| Crystal | Symmetry | Case | Theory | Remark | Result |
|---|---|---|---|---|---|
| Rb2LiGaF6 | R-3m | - | a fit to the RPA's screening (on r²SCAN's bands) | - | screening parameter μ 1.45 Å⁻¹ |
| La1 Mn2 Ni3 | P6/mmm | - | r²SCAN | - | incompressibility 109 GPa |
| Er1 Na1 Te2 | R-3m | - | r²SCAN+rVV10 | 4f moments left out | net magnetization 0.00 μ_B/atom |
| Ce3 O6 V1 | R-3 | - | r²SCAN | - | maximum local magnetic moment 2.03 μB; volume magnetization μ0M 0.39 T; energy of the lowest non-ferromagnetic order relative to the ferromagnetic state 10 meV per magnetic atom |
| BaAs2P | C2/m | - | r²SCAN+rVV10 | - | net magnetization 0.00 μ_B/atom |
| Ta2N | P-31m | - | G0W0@r²SCAN | - | inelastic lifetime τ of 2 eV electrons in the G0W0 approximation 8.1 fs; electron inelastic mean free path λ at 2 eV in the G0W0 approximation 3.2 nm; electron inelastic mean free path λ at 5 eV in the G0W0 approximation 0.5 nm; τh at 2 eV (G₀W₀) 9.5 fs; hole IMFP at 2 eV (G0W0) 2.1 nm |
| Li2 O25 Zr12 | P1 | - | HSE | without LO-TO splitting | top zone-centre optical mode 908 cm^-1 |
| Mg2VI6 | C2/m | temperature: 300 | Boltzmann equation in r²SCAN+U+rVV10 | - | r2SCAN+U+vdW anisotropy of κ_lat at 300 K (max/min over directions) 7.3; frequency-normalised mean phonon broadening at 300 K in r2SCAN+U with van der Waals interactions 3.5 %; relative contribution of phonon coherences to the lattice thermal conductivity at 300 K (BTE, r2SCAN+U) 4.00 % |